DFT results

bare Rh(111) slab, surface Rh atom (bonded to 9 Rh, and to Cl and Al of the adsorbate; 0.1 Å above the adsorbate-free surface's top heavy atom; one of 2 alike) beside intact adsorbed AlCl3, areal coverage of 1.01 per square nanometer | r2SCAN+rVV10 (remark: at best metastable, as a reacted form is lower) | shortest Rh-Rh bond distance 2.66 Å | longest Rh-Rh bond distance 2.76 Å | Rh–Cl(ads) bond length 2.43 Å | Rh–Al(ads) bond length 2.78 Å